Calculated properties

formula, symmetry, method, result
monoclinic BaBiO3, "C2/m, no. 12", r²SCAN, computed bandgap energy 0.29 eV
ThCu2In, "Fm-3m, no. 225", "phonons alone in r2SCAN, at 300 K", electron mean free path λ at 300 K (r2SCAN) 5.3 nm
ordered Cd0.8Zn0.2S, "Cmc2_1, no. 36", r2SCAN+rVV10, theoretical density 4.72 g/cm^3; energy relative to the most stable decomposition products 4 meV per atom; cohesive energy 3.06 eV per atom
Sc3GaO, Pm-3m, "Meep, on r2SCAN", wire-grid polarizer extinction ratio at 193 nm 11.4 dB; transmission of the wire grid at 193 nm 28 %